Compound  Symmetry  Functional  Result
TlInSeCl₆  I4̄, tetragonal  GW (G0W0 from r²SCAN)  calculated smallest direct gap 4.143 eV
LaAuZnGa₂  I4̄m2, tetragonal  DFT-r2SCAN  density 8.909 g/cm³; mean distance to the nearest neighbour 2.698 Å; lattice constant a 4.377 Å; lattice constant c 10.52 Å; mean distance from the Au site to its 4 nearest neighbours 2.591 Å